At the r2SCAN+rVV10//rev-vdW-DF2 level, the elementary step MoO2I2* + * → MoOI2* + O* on Mo3Si(110) with Si termination (remark: the same calculation in rev-vdW-DF2 missed its lab check; it probably has a faster way to split) shows an intrinsic activation energy of the surface step, from the adsorbed reactant of 0.79 eV and an apparent activation energy relative to the gas-phase reactant of -3.41 eV.

According to HISS, a near-interface V_As at the cation-terminated In0.5Ga0.5As(001)/Al2O3 interface (4.8 Å into the In0.5Ga0.5As from interface 2, the lower cation-terminated (001) face of In0.5Ga0.5As against Al2O3, at a site bonded to 2 Ga + 2 In) (remark: one site in one model; one charge is only metastable; the defect moves or rebonds away from this site; includes a wider rearrangement of the stack; not converged with the cell's size; the same calculation in HSE06 missed its lab check) has an E(-2/-3) − EV, with EV of In0.5Ga0.5As of 1.15 eV.

According to DFT (r2SCAN), Hg replacing Si in zinc blende SiGe (an ordered alloy, net spin 1 μB at charge -1 and 0 μB at charge -2) (remark: less sure for a partly filled level; such energies were too low in their lab check) has a vertical luminescence energy for conduction-band electron capture, initial defect charge -1 of 0.23 eV, a vertical photoionization energy for electron emission from charge state -2 of 0.33 eV, a photon energy of vertical emission on hole capture at charge -2, if radiative of 0.44 eV and a Franck-Condon photoionization energy for hole release from charge -1 of 0.54 eV.

At the B3LYP-D4/C-PCM level, the first transition state in the aqueous cleavage of the Si-O bond of Si(CH3)2(OH)-OSi(OH)3 (a cluster model of a low-k organosilicate) by water (3 further explicit waters, in pure water, associative path; at this point: Si-O forms and 2 H transfers) shows a Si–O_LG distance (LG: leaving group) of 1.842 Å, an absolute value of the imaginary frequency of 769 cm^-1, an incipient Si–O bond length of 1.889 Å and an angle of the bond being formed to the leaving-group bond of 172 degrees.